According to DFT-r2SCAN, S on Zn's site in zinc-blende ZnS (F-43m) (charge -1, C1 symmetry, local vibrational mode: the only one, mainly a stretch of S-S) (remark: may depend on the cell's size and k-points) has a share of the mode's kinetic energy (on an S 2.09 Å from the defect's S) of 0.51, a share of the mode's kinetic energy (on the defect's S) of 0.45 and an angle of the motion from a ⟨111⟩ direction (for the defect's S) of 11 degrees.

According to PBEsol on rescaled r2SCAN geometries, a freestanding [111]-oriented nanowire, 0.81 nm in diameter, of cubic IrAl (Pm$\bar{3}$m) (20 atoms per unit cell, composition Al$_{10}$Ir$_{10}$, T = 300 K, transport along the wire axis) (remark: not checked against measurements) has a ballistic conductance (Fermi level shifted by -0.2 eV) of 4.01 G₀, a ballistic conductance (Fermi level shifted by -0.1 eV) of 4.29 G₀, a ballistic conductance (Fermi level shifted by +0.1 eV) of 3.39 G₀ and a ballistic conductance (Fermi level shifted by +0.2 eV) of 1.84 G₀.

At the LAK on r2SCAN geometries level, an In atom (neighbours O at 2.14, 2.15, 2.17, 2.19, 2.22 and 2.39 Å; nearest metal Ga at 3.04 Å; 4.05 Å from the defect) at an O vacancy holding two H (charge +1; as H2; the missing O was bonded to 1 In and 2 Ga; nearest metals Ga at 2.1 Å, In at 2.5 Å, Ga at 2.6 Å, Ga at 2.9 Å and Ga at 3.4 Å) in amorphous In-Ga-Zn-O (In:Ga:Zn = 1:4:1) (remark: not checked against measurements; a learned potential made the glass; the isotropic part lacks core polarization; this form is never the stable one in HSE06) shows an isotropic ¹¹⁵In hyperfine coupling of 42.5 MHz, a principal ¹¹⁵In hyperfine value (smallest in size) of 42.0 MHz, a principal ¹¹⁵In hyperfine value (middle in size) of 42.7 MHz and a principal ¹¹⁵In hyperfine value (largest in size) of 42.9 MHz.

According to DFT-HSE06, N_O + H near the interface of amorphous HfO$_{2}$ on amorphous InGaZn$_{4}$O$_{7}$ (6.7 Å deep in a-InGaZn$_{4}$O$_{7}$, measured from interface 1) (remark: one site in one model; the passivant doesn't stay bonded at the defect; its depth differs with its charge) has a net spin moment (charge state +3) of 1 μB and a largest Hirshfeld spin of one atom, on N (charge state +3) of 0.62 μB.

According to DFT-r2SCAN, an O atom (bonded to 2 In and 2 Ga; 2.80 Å from the defect) at interstitial H (charge -1; as a hydroxyl; nearest metals Ga at 2.3 Å, Ga at 2.6 Å, In at 2.9 Å, Ga at 2.9 Å and Zn at 3.0 Å) in a-InGaZnO$_{4}$ (cooling rate 270 K/ps) (remark: not checked against measurements; a learned potential made the glass; metals trap two of the electrons, and in HSE06 such forms are almost never as stable as charge +1; includes a lasting rearrangement of the glass; without the cell's charged background, about 0.2 eV higher per unit of positive charge; with the core hole its sign may differ) has an initial-state O 1s binding-energy shift (relative to its element's mean in the defect-free film) of -0.15 eV and an initial-state O 1s binding-energy shift (relative to the same atom without the defect) of -0.16 eV.

At the ωB97X-D3(BJ) level, gaseous TeCl3 (name: tellurium trichloride) shows a zero-point energy of 0.087 eV.

At the r2SCAN+rVV10 level, a freestanding Hf$_{0.5}$Zr$_{0.5}$O$_{2}$ membrane with (110) faces and 8 cation layers, derived from the monoclinic P21/c polymorph (hafnium and zirconium occupying alternate planes, 1 H$_{2}$O added to each face of the 38 Å² cell) (remark: not checked against measurements; sensitive to the arrangement of H; the k-mesh can miss a band edge) shows an electron affinity (from the bulk band edge, face with the higher vacuum level) of 2.62 eV and an electron affinity (from the bulk band edge, face with the lower vacuum level) of 2.52 eV.

According to r2SCAN-D4//ωB97X-D3(BJ), the gas-phase dissociative ionization e⁻ + NHtBu → NtBu + H⁺ + 2 e⁻ (parent molecule: tert-butylaminyl radical) (remark: not checked against measurements) has a thermochemical threshold energy at 0 K of 17.18 eV.

At the DFT-r2SCAN level, orthorhombic Pca2_1 Hf$_{0.5}$Zr$_{0.5}$O$_{2}$ with Y and Ga on 6.25% and 6.25% of the cation sites and compensating V_O on 3.12% of the O sites (zero stress, single Hf$_{14}$Zr$_{14}$Y$_{2}$Ga$_{2}$O$_{62}$ SQS, single domain, axis 1 ∥ long axis, axis 3 ∥ P (fluorite reference)) (remark: not checked against measurements) shows a piezoelectric constant e33 of -0.94 C/m², a piezoelectric constant e31 of -1.11 C/m², a piezoelectric constant e32 of -1.58 C/m², a piezoelectric constant e15 of -0.02 C/m² and a piezoelectric constant e24 of 0.71 C/m².

At the r2SCAN+rVV10 level, single Pd atom on free-standing ML 1T-SnS$_{2}$ with a top-bottom S vacancy pair at the shortest possible separation (at the site where it adsorbs) shows a Bader charge of Pd of -0.20 e, a Hirshfeld moment of Pd of 0.00 μB, a net spin moment of 0 μB, a shortest Pd-S distance of 2.43 Å and a shortest Pd-Sn distance of 2.52 Å.

At the CCSD(T)//ωB97X-D3(BJ) level, ion-pair production in the gas phase (e + RhHCl → RhCl⁺ + H⁻ + e) (remark: not checked against measurements) shows a thermochemical threshold energy at 0 K of 10.83 eV.

At the r2SCAN+rVV10 level, the reaction SiMe3(NHSiMe3) → hmds* + H* (by N-H scission, opening one of the surface's Si-O bonds; SiMe3(NHSiMe3) = hexamethyldisilazane) on methylated amorphous SiO2 (a model of SiOCH), with 2.8 Si-CH3 and 1.4 OH per nm² (1.45 nm² cell) (remark: one patch of a glass that a learned potential made; the slab may have a lower form) shows a length of the new H-O bond in the product of 0.98 Å and a length of the new N-Si bond in the product of 1.73 Å.